α-cristobalite SiO2(101) with 4.9 single silanols per nm², band of the O-H stretch of OH bonded to Ga (one mode per cell) at the reacting site after the step Ga-O-H* + HfCl4 → Ga-O-HfCl3* + HCl (earlier: GaMe3 binds at O-H and loses Me as CH4, then H2O replaces the grafted group's Me with OH, releasing CH4 (twice)), 1.6 nm² cell
functional: DFT (PBEsol)
remark: such values missed their lab check in r2SCAN+rVV10; another conformer than in r2SCAN+rVV10; the product may have lower forms
harmonic vibrational frequency: 3734 cm⁻¹

bare Ru(0001), band of the symmetric Ru-O stretch of O bonded to three Ru (the higher in wavenumber of 2 such; one mode per cell) at the reacting site after the step RuO4 → RuO3* + O*, 1.0 nm² cell
functional: rev-vdW-DF2
remark: such values missed their lab check in r2SCAN+rVV10; the product may have lower forms
harmonic vibrational frequency: 554 cm⁻¹

adsorbate-free Mo(110), band of the Si-Cl stretch of Cl bonded to Mo and Si (mixed with the Mo-Si stretch of Si bonded to three Cl and Mo; one mode per cell) at the reacting site after the step SiCl4 → SiCl3* + Cl*, cell area 1.1 nm²
functional: r2SCAN+rVV10
remark: such values missed their lab check in r2SCAN+rVV10; the product may have lower forms
harmonic vibrational frequency: 389 cm⁻¹

wurtzite GaN, pair made of a substitutional Mg impurity at the Ga site and a substitutional Mn impurity at the Ga site, charge -1, Cs symmetry, local vibrational mode: the 4th highest of 4, in a phonon gap
functional: r2SCAN meta-GGA
remark: its lab check passed, but had no case like this
harmonic frequency: 358 cm⁻¹
harmonic wavenumber ν̃ of the ²⁶Mg-labelled defect (²⁶Mg replacing ²⁴Mg): 354 cm⁻¹